Computed values

- CuAg2PS4 (I-4): r2SCAN bandgap pressure coefficient αP 50.3 meV/GPa, computed hydrostatic deformation potential of the gap (dE_g/dlnV) -3.42 eV, computed aV (lowest direct gap) -3.53 eV, bulk modulus of elasticity 67.9 GPa
- C2H6OS (P2_1/c): r2SCAN+rVV10 bandgap pressure coefficient αP -169 meV/GPa, computed hydrostatic deformation potential of the gap (dE_g/dlnV) 1.62 eV, computed aV (lowest direct gap) 1.58 eV, bulk modulus of elasticity 9.6 GPa
- C12H10BiI3N2 (P-1): r2SCAN+rVV10 bandgap pressure coefficient αP -111 meV/GPa, computed hydrostatic deformation potential of the gap (dE_g/dlnV) 1.23 eV, computed aV (lowest direct gap) 1.13 eV, bulk modulus of elasticity 11.1 GPa
- VBF5 (C2/c): r2SCAN+U bandgap pressure coefficient αP 5.4 meV/GPa, computed hydrostatic deformation potential of the gap (dE_g/dlnV) -0.12 eV, computed aV (lowest direct gap) -0.21 eV, d ln M/d ln V 0.00, bulk modulus of elasticity 21.4 GPa